First-principles data

ThCuPO (No. 129), (100) slab, 7.7 Å film / r²SCAN+D4 / CBM depth below vacuum 3.04 eV
Cs4RhO4 (No. 12) / HSE06 hybrid DFT / maximum local spin moment 1.709 μB / median optical transition energy 7.964 eV
Y3Mn2Ni7 (C2/m) / HSE06 hybrid DFT / mean density of states in a window of roughly ±0.4 eV centred on EF 0.388 states/eV per atom / spin polarisation of the electronic states near the Fermi level -18.74 % / maximum local spin moment 3.826 μB
YScCu (No. 129), neutral Cu-on-Sc antisite, 24-atom cell, from the pure elements / HSE06 hybrid DFT (remark: doubtful: it includes the strain energy of another functional's geometry) / energy of formation 0.72 eV
CdHgZn2Te4 (No. 82) / Stillinger-Weber (force field) / polycrystalline shear modulus in the Voigt-Reuss-Hill approximation 18.59 GPa / modulus of elasticity (Hill average) 49.34 GPa / max. Γ phonon freq. (computed cell) 264.1 1/cm / mixing enthalpy with respect to I-42d HgZnTe2 and I-42d CdZnTe2 -0.030 meV/atom / Poisson's ratio (Voigt–Reuss–Hill average) 0.327 / longitudinal sound velocity vl (polycrystalline) 3.365 km/s
NdCoSi3 (I4mm), (100) surface, 6.1 Å film / DFT (PBEsol) / mean density of states in a window of roughly ±0.2 eV centred on EF 1.322 states/eV per atom / spin polarisation of the electronic states near the Fermi level 63.76 % / maximum local spin moment 3.220 μB
BeCd3S2Te2 (R3m), (11-20) surface, 6.3 Å film / HSE12 (remark: doubtful: it includes the strain energy of another functional's geometry) / γ_surf 0.30 J/m2
SnO2 (P-3m1), sheet, 1 layer / optB88-vdW (remark: doubtful) / hole effective mass (harmonic mean over directions) 3.711 m0